Computed values

With PBE+D3(BJ), we obtain for WMo2S6 (Cm) (-1.5% uniaxial strain along [010]) an atomic volume of 17 Å³ per atom. With MACE-MPA-0 (machine-learned potential), we obtain for monoclinic W$_{3}$Ag (P2/m, #10) (+1% equibiaxial strain in (001)) an atomic volume of 16 Å³ per atom.